DFT results

Nb$_2$CP MAX phase, As$_\text{P}$, 25% As substitution by PBEsol => density of states within about 0.4 eV of the Fermi level 0.340 states/eV per atom
Co, (0001) film, about 10 Å thick, with Ir for the outermost Co by HISS => density of states within about 0.2 eV of the Fermi level 0.251 states/eV per atom, spin polarisation near the Fermi level -21.12 %, largest spin moment on one atom 2.089 μB